We ran r²SCAN+rVV10 on BaBi2S4 (R-3m) and found that its effective mass of electrons is 0.33 m0. We ran rVV10 on SrGe2Br6 (C2/m) and found that its effective mass of electrons is 0.59 m0. We ran DFT-r2SCAN on CdZnIn4O8 (No. 216) and found that its effective mass of electrons is 0.21 m0. When CsKAuP (No. 40) is calculated with DFT-PBEsol, the effective mass of electrons is 0.63 m0. We ran DFT (LDA) on Mg2InSbN4 (No. 31) and found that its effective mass of electrons is 0.15 m0. We ran DFT-PBEsol on NaAcPb2Se4 (No. 139) and found that its effective mass of electrons is 0.13 m0. We ran DFT-PBEsol on MgCdHgTe3 (Cm) and found that its effective mass of electrons is 0.07 m0. When Mn3V2O8 (No. 2) is calculated with r²SCAN+rVV10, the effective mass of electrons is 2.24 m0. When Cs2NaInBr2Cl4 (No. 139) is calculated with r²SCAN+D3(BJ), the effective mass of electrons is 0.43 m0. We ran DFT-PBEsol on Cs2HgSiSe4 (I-42m) (remark: doubtful) and found that its effective mass of electrons is 0.31 m0. When RbLi2F3 (I4/mmm) is calculated with DFT (LDA), the effective mass of electrons is 0.56 m0. We ran DFT-HSE06 on Pb3Sn2SeTe4 (No. 107) and found that its effective mass of electrons is 0.31 m0. We ran DFT-PBEsol on YBi3O4Se2 (No. 38) (remark: doubtful) and found that its effective mass of electrons is 0.58 m0. When MgGeP2O8 (No. 12) is calculated with DFT (LDA), the effective mass of electrons is 0.59 m0. When MgCdZnSe3 (No. 156) is calculated with PBEsol+D3(BJ), the effective mass of electrons is 0.10 m0. We ran TASK on Ag2HgSiO4 (No. 31) and found that its effective mass of electrons is 0.39 m0. When KRbTl2O2 (No. 8) is calculated with DFT-HSE06, the effective mass of electrons is 0.41 m0. We ran DFT (LDA) on Cd6Te5Se (No. 8) (remark: doubtful: the gap is so narrow that the bands may be inverted) and found that its effective mass of electrons is 0.03 m0. We ran r²SCAN+D3(BJ) on Sc4Se3SCl4 (No. 42) and found that its effective mass of electrons is 1.95 m0. We ran WC on AlNbO4 (No. 109) and found that its effective mass of electrons is 1.60 m0. When LiAlS2 (No. 156) is calculated with DFT-PBEsol, the effective mass of electrons is 0.56 m0. When CdSbO2I (No. 11) is calculated with DFT-PBEsol, the effective mass of electrons is 0.46 m0. When Mg2Cd2S3Se (No. 8) is calculated with r²SCAN+D3(BJ), the effective mass of electrons is 0.22 m0. When MgSeO4 (No. 31) is calculated with DFT-PBEsol, the effective mass of electrons is 0.48 m0.